crystal	space group	system	method	result	experiment
PbGa₂Te₄	I422, No. 97	(321) surface plane	r²SCAN+rVV10	specific surface energy 0.4 J/m²	-
CuVF₄	P2₁/c, No. 14	-	DFT (r2SCAN)	formation energy -2.5 eV atom⁻¹	-
6H-SiC	-	(21-30) surface plane	DFT (r2SCAN)	specific surface energy 3.3 J/m²	SiC (hexagonal, P63mc): mean surface energy = 3 J/m²
LaTh₄GaAs₄	I4/m, No. 87	-	r²SCAN+rVV10	formation energy -1.4 eV atom⁻¹	-